Computed values

- a-Al₂O₃ with OH coverage of 7.2 nm⁻², Br atom (bonded to Al of the surface) of reacted SiBr4 (split into Br3HOSi (with OH from the slab, with no bond to the surface) and Br (on Al)), coverage 0.90 per nm²: r²SCAN+rVV10 (remark: one small patch, and a learned potential made the glass; the surface is metastable, as it has a lower form; other products may be lower) bond length Br-Al (to the surface) 2.30 Å, height above the adsorbate-free surface's top heavy atom 0.4 Å